DFT results

crystal & system & theory & remark & activation energy of permeability (peak of the lowest-barrier path across the glass, gas-phase reference) [eV] & diffusion barrier (highest point on the lowest-barrier path through the glass, relative to the lowest-energy site) [eV] \\
\hline
amorphous SiO2 of ordinary density, built by bond switching & one H2O molecule, at one cell's bottleneck, in a ring of 8 Si and 8 O atoms, centred 2.4 Å from the nearest atom of the undisturbed glass, closest contact H to O 1.85 Å & rev-vdW-DF2 on r2SCAN+rVV10 geometries & not checked against measurements; the glass is a bond-switching model & 0.12 & 0.59 \\